## tetragonal Sr2CuO2Se [No. 123]
r2SCAN results
formation energy: -2.08 eV per atom

## TaPt [P4/mmm], (101) surface
r2SCAN results
work function: 4.87 eV

## PbZrO4 [I41/a]
r2SCAN results
depth of the self-trapped hole's level: 1.08 eV
hole self-trapping energy: 0.294 eV

## calcium-ferrite-type CaGa2O4
r2SCAN+rVV10 results
density: 5.68 g/cm³
energy above competing phases: -22 meV/atom
cohesive energy: 5.34 eV/atom

## monoclinic ZnNi15Si8O32 [No. 12]
r2SCAN+U results
remark: the magnetic order is undecided
largest atomic moment: 1.70 μB
magnetisation: 0.04 T
lead of parallel spins over the best other order: -2 meV per magnetic atom

## chalcopyrite cadmium tin diphosphide [No. 122]
r2SCAN results
magnetic moment: 0.00 μB per atom

## cubic Sc2InS4 [No. 227]
r2SCAN results
bulk modulus: 58 GPa

## triclinic In11TiMo12O48 [No. 1]
r2SCAN+U results
bulk modulus: 205 GPa

## tetragonal Zr3Ge [No. 86]
LDA results
bulk modulus: 127 GPa

## Pb8Zr5Ti3O24 [Pm], Cu on Zr's site
r2SCAN, against HSE06's band edges results
defect's deepest level, from the nearer band edge: 1.26 eV
peak of the defect's emission: 0.81 eV
defect's classical barrier to capture: 0.11 eV

## monoclinic Ba19In9N9 [No. 12]
r2SCAN+rVV10 results
energy of the cheapest swap of two unlike atoms: 0.69 eV

## MgZnNiMnTi4O12 [P1]
r2SCAN+U results
free energy of adsorbed OH: 0.82 eV
overpotential of oxygen evolution: 0.46 V
free energy of the step from OH to O: 1.69 eV
distance from 1.6 eV of the free energy of the step from OH to O: 0.09 eV